First-principles data

crystal & space group & case & method & remark & ionization energy [eV] \\
\hline
Al$_3$B$_2$As$_5$ (100) & Imm2, no. 44 & 5.6-Å-thick slab & r2SCAN meta-GGA & - & 5.4 \\
Bi$_5$SbSe$_3$Te$_6$ & - & neutral point defect Se$_\text{Te}$ (site 4 of 6) in a sheet, 30-site supercell & DFT (PBEsol) & doubtful & 5.4 \\
Ge$_5$Si$_4$C (11$\bar{2}$0) & R3m, no. 160 & 7.6-Å-thick slab & HSE06 hybrid DFT & - & 4.9 \\
Sr2AuN & P21/m & (010) surface, 7.8 Å film & r2SCAN meta-GGA & - & 2.9 \\
PtSe2 & R-3m & sheet, 3 layers & HSEsol & doubtful: this k-mesh is coarse for a metal & 5.7 \\
Ba3SiO & Pnma & (001) surface, 14.8 Å film & DFT (PBEsol) & - & 1.7 \\
SbSe$_2$ & C2/m, no. 12 & 2D sheet, N = 2 layers & r²SCAN+D4 & - & 5.0 \\
Ba2SrSb2 & P-3m1 & (10-10) surface, 9.9 Å film & TASK & - & 3.0 \\
LiTbSe$_2$ (11$\bar{2}$0) & R$\bar{3}$m, no. 166 & 4.0-Å-thick slab & r2SCAN meta-GGA & - & 5.2 \\
Mg$_2$PbS$_3$ & - & (11$\bar{2}$0)-oriented slab, approximately 8 Å thick, indexed in the ordered unit cell, with Hg on the outermost Pb sites & optB86b-vdW & - & 6.0 \\
Ba$_2$HfS$_2$Se$_2$ (100) & I4/mmm, no. 139 & 9.8-Å-thick slab & HSE06 hybrid DFT & - & 5.0 \\
Tl$_2$ReCl$_2$Br$_4$ (001) & C2/m, no. 12 & 11.8-Å-thick slab & r2SCAN meta-GGA & not the ground state & 6.1 \\
CuSnBiTe$_3$ (110) & P2$_1$/m, no. 11 & 7.7-Å-thick slab & DFT (PBEsol) & - & 4.7 \\
SrNiO$_3$ (001) & Pnma, no. 62 & 5.3-Å-thick slab & HSE06 hybrid DFT & - & 6.4 \\
CsNaZnS$_2$ (100) & C2/c, no. 15 & 10.0-Å-thick slab & HSE06 hybrid DFT & - & 5.3 \\
Ca$_6$S$_5$ (010) & C2/m, no. 12 & 11.9-Å-thick slab & WC & - & 3.2 \\
AcFBrI & - & sheet & r²SCAN+rVV10 & doubtful & 7.0 \\
Ag$_3$TeSe$_4$ (110) & Pmn2$_1$, no. 31 & 11.0-Å-thick slab & HSE06 hybrid DFT & - & 5.8 \\
HfVO$_4$ (100) & C2/m, no. 12 & 18.1-Å-thick slab & r²SCAN+rVV10 & - & 5.0 \\
CdZn$_2$Se$_3$ (11$\bar{2}$0) & P3m1, no. 156 & 6.1-Å-thick slab & DFT-LDA & - & 5.9 \\
ZrNH & F-43m & (110) surface, 8.8 Å film & DFT (PBEsol) & - & 4.4 \\
B$_4$PAs$_2$Sb (010) & Cm, no. 8 & 6.8-Å-thick slab & PBEsol+D3(BJ) & - & 5.3 \\
In$_4$AlAs$_2$Sb$_3$ (100) & Imm2, no. 44 & 6.6-Å-thick slab & EV93 & - & 4.3 \\
Ag$_2$HgGeSe$_3$Te (010) & Cm, no. 8 & 12.6-Å-thick slab & MS0 & - & 5.7 \\
In$_2$Ga$_2$Se$_3$Te & - & neutral point defect v$_\text{Se}$ (site 3 of 3) in a sheet, 32-site supercell & HISS+SOC & doubtful & 6.0 \\
InGa4PSb4 & R3m & (11-20) surface, 4.3 Å film & BLYP & - & 4.5 \\
PbClI & P3m1, no. 156 & 2D sheet, N = 3 layers & r²SCAN+rVV10 & doubtful & 6.7 \\
WMoS3Te & Cm & sheet, 1 layer & DFT-LDA & doubtful & 6.1 \\
Li$_5$ReN$_4$ (010) & Pmmn, no. 59 & 13.4-Å-thick slab & r2SCAN meta-GGA & - & 4.2 \\
BeCdSSe (11$\bar{2}$0) & P3m1, no. 156 & 5.7-Å-thick slab & r²SCAN+rVV10 & - & 6.0 \\
ordered Sc$_{0.75}$In$_{0.25}$N (010) & Pmmn, no. 59 & 11.3-Å-thick slab & HSE12 & - & 4.5 \\
ScAgTe$_2$ (11$\bar{2}$0) & P$\bar{3}$m1, no. 164 & 10.4-Å-thick slab & SOGGA & - & 5.1 \\